Within SevenNet-0 (machine-learned potential), ilmenite-type sodium bismuthate is found to have an energy relative to the R-3c structure of -82.44 meV/atom.
LuAP (R3c, No. 161) was studied in MACE-MPA-0 (machine-learned potential), where its energy relative to the R-3c structure equals -1.91 meV/atom.
Within PET-MAD-S 1.6 (machine-learned potential), NaMoO3 (R-3c) (started as R3c) is found to have an energy relative to the R-3c structure of 0.00 meV/atom.
scandium oxide (R3̄, No. 148) was studied in r2SCAN (remark: doubtful: it includes the strain energy of another functional's geometry), where its energy relative to the R-3c structure equals 60.63 meV/atom.
LaInO3 (Pm-3m) was studied in SevenNet-0+D3(BJ) (machine-learned potential), where its energy relative to the R-3c structure equals 272.7 meV/atom.
alumina (R3m, No. 160) was studied in PBE, where its energy relative to the R-3c structure equals 90.42 meV/atom.
yttrium orthoaluminate (Pnma, No. 62) was studied in MACE-MPA-0 (machine-learned potential), where its energy relative to the R-3c structure equals -29.03 meV/atom.
Within PET-MAD-S 1.6 (machine-learned potential), InF3 (Pm-3m) is found to have an energy relative to the R-3c structure of 26.42 meV/atom.
Within PBEsol, ferroelectric LiNbO3 (R3c) (remark: doubtful: it includes the strain energy of another functional's geometry) is found to have an energy relative to the R-3c structure of -25.79 meV/atom.
Within MACE-MPA-0 (machine-learned potential), cubic lanthanum aluminate is found to have an energy relative to the R-3c structure of 7.03 meV/atom.
Within RPBE, hexagonal yttrium oxide (P3̄m1, No. 164) (remark: doubtful: it includes the strain energy of another functional's geometry) is found to have an energy relative to the R-3c structure of 37.37 meV/atom.